Simulation summary

wurtzite GaN in P63mc, Fe on Ga's site next to interstitial N, charge -1, spin 3/2, about Cs symmetry, nucleus: Ga with 4 N at 1.89 to 1.96 Å, 3.19 Å from the atom with the most spin, mean of 2 alike / DFT-HSE06 / quadrupole coupling eQVzz/h of ⁶⁹Ga: -14.6 MHz / field-gradient asymmetry η: 0.10 / net spin on the atom (in its Voronoi cell): 0.005 electrons / net s spin on the atom (in its PAW sphere): 0.001 electrons / net p spin on the atom (in its PAW sphere): 0.001 electrons / net d spin on the atom (in its PAW sphere): 0.002 electrons
β-Ga2O3 in C2/m, Ag on Ga's site, charge -1, spin 1/2, on the Ga site with 6 O at a mean 2.00 Å, about C1 symmetry, nucleus: Ga with 6 O at 1.90 to 2.09 Å, 3.08 Å from the atom with the most spin / PBEsol on HSE06 geometries / quadrupole coupling eQVzz/h of ⁶⁹Ga: 7.46 MHz / net spin on the atom (in its Voronoi cell): 0.000 electrons